Simulation summary

r2SCAN+rVV10 predicts that the reaction Ru(EtCp)2 → Ru(EtCp)* + EtCp* (Ru(EtCp)2 = bis(ethylcyclopentadienyl)ruthenium) at a full inhibitor layer of butylsilane (bound by SiH3(nBu) → SiC4H11* + ½ H2; 6.1 per nm²), less one molecule per cell, on Cu (111), bare (simulation cell cross-section 1.48 nm²) (remark: not checked against measurements; a surface atom is drawn up, over an unknown barrier; from a constrained structure, not a true saddle; its electronic state is in doubt) has a TS energy relative to separated reactants of 4.70 eV and a reaction barrier from the adsorbed state of 5.55 eV.

optB88-vdW//r2SCAN+rVV10 predicts that the reaction [C4H9S]* + MoO2Br2 → Br* + [C4H9S]MoO2Br at a full inhibitor layer of butanethiol (bound by BuSH → C4H9S* + ½ H2; 6.1 per nm²) on bare W(110) (1.48 nm² cell) (remark: not checked against measurements; from a constrained structure, not a true saddle; the top may be a constrained point on the way into the layer) has a TS energy relative to separated reactants of 2.44 eV.

transition-state theory on r2SCAN+rVV10 predicts that the reaction C2F3O2* → CF3* + CO2 at a full inhibitor layer of CF3COOH (bound by CF3COOH → C2O2F3* + ½ H2; 5.6 per nm²) on clean TiN(100) surface (simulation cell cross-section 1.78 nm²) (remark: this method missed its lab check on layers' densities and losses; with estimated vibrations) has a k$_B$ T² d ln k$_{des}$/dT for the gaseous product at 250 °C of 0.53 eV, a log10 of the pre-exponential factor for product desorption in s⁻¹ at 250 °C of 16.2 and a 250 °C desorption rate constant of the gaseous product, as log10(k/s⁻¹) of 11.1.

transition-state theory on r2SCAN+rVV10 predicts that the reaction O-[C3H9Si]* + Hf(OiPr)4 → O-Hf(OiPr)3* + [C3H9Si]OiPr (Hf(OiPr)4 = tetraisopropoxohafnium) at a full inhibitor layer of (dimethylamino)trimethylsilane (bound by SiMe3(NMe2) + H* → SiC3H9* + C2H7N; 2.5 per nm²) on amorphous HfO$_2$ surface with an OH density of 6.7 nm⁻² (1.19 nm² surface unit cell, gas-phase pressure of 10 Pa) (remark: not checked against measurements; crowded by its periodic images; one patch of a glass that a learned potential made; with estimated vibrations) has a log10 A (s⁻¹), reaction from the adsorbed state, 250 °C of 8.1 and a log k (base 10, k in s⁻¹) for the surface reaction from the adsorbed state at 250 °C of -2.8.

r2SCAN+rVV10 predicts that the reaction [C3H4F3S]* + HfCl4 → Cl* + [C3H4F3S]HfCl3 at a full inhibitor layer of CF3C2H4SH (bound by CF3C2H4SH → C3H4SF3* + ½ H2; 5.7 per nm²) on bare Ru(0001) (1.57 nm² cell) (remark: not checked against measurements) has an overall energy change of reaction from isolated reactants to isolated products of 0.87 eV.

transition-state theory on optB88-vdW//r2SCAN+rVV10 predicts that (ethylcyclopentadienyl)(pyrrolyl)ruthenium adsorbed on a full inhibitor layer of (dimethylamino)trimethylsilane (bound by SiMe3(NMe2) + H* → SiC3H9* + C2H7N; 2.8 per nm²) on amorphous SiO$_2$ surface with an OH density of 4.1 nm⁻² (simulation cell cross-section 1.45 nm²) (remark: not checked against measurements; one patch of a glass that a learned potential made; the slab has a lower form; with estimated vibrations) has a log10 k$_{des}$ (k$_{des}$ in s⁻¹) for desorption of the intact molecule at 150 °C of 9.1, a log10 k$_{des}$ (k$_{des}$ in s⁻¹) for desorption of the intact molecule at 250 °C of 10.8 and a log10 k$_{des}$ (k$_{des}$ in s⁻¹) for desorption of the intact molecule at 350 °C of 12.0.

transition-state theory on HSE06-D3(BJ)//r2SCAN+rVV10 predicts that H2 adsorbed on hydroxylated monoclinic ZrO2(-111), with 4.5 bridging OH per nm², carrying the product of Ru(dmbd)(CO)3 → Ru(dmbd)(CO)2* + CO (simulation cell cross-section 1.33 nm²) (remark: not checked against measurements) has an Arrhenius E$_a$ for molecular desorption at 250 °C of 0.11 eV, a log10 k$_{des}$ (k$_{des}$ in s⁻¹) for desorption of the intact molecule at 150 °C of 12.6, a log10 k$_{des}$ (k$_{des}$ in s⁻¹) for desorption of the intact molecule at 250 °C of 12.9, a log10 k$_{des}$ (k$_{des}$ in s⁻¹) for desorption of the intact molecule at 350 °C of 13.1 and a log10 k$_{des}$ (k$_{des}$ in s⁻¹) for desorption of the intact molecule at 450 °C of 13.2.